Simulation summary

Bi4Sb2Se9 (P-3m1, no. 164), NSP calculation by r2SCAN+rVV10 -> volume 28.4 Å³/atom